With HSE06 hybrid DFT, we obtain for Al-site Ni in wurtzite AlN (P6_3mc, hexagonal) (charge 0, spin 3/2, about C3v symmetry, nucleus: Al with 4 N at 1.89 to 1.90 Å, 3.07 Å from the atom with the most spin, mean of 3 alike) a quadrupole coupling eQVzz/h of ²⁷Al of 1.79 MHz, a field-gradient asymmetry η of 0.14, a net spin on the atom (in its Voronoi cell) of 0.006 electrons, a net p spin on the atom (in its PAW sphere) of 0.001 electrons and a net d spin on the atom (in its PAW sphere) of 0.002 electrons.
With PBEsol on HSE06 geometries, we obtain for Al-site Os in sapphire (Al2O3) (charge -2, spin 1/2, about C1 symmetry, nucleus: Al with 6 O at 1.74 to 2.05 Å, 3.53 Å from the atom with the most spin) (remark: this charge is never the stable one) a quadrupole coupling eQVzz/h of ²⁷Al of -9.88 MHz and a net spin on the atom (in its Voronoi cell) of 0.004 electrons.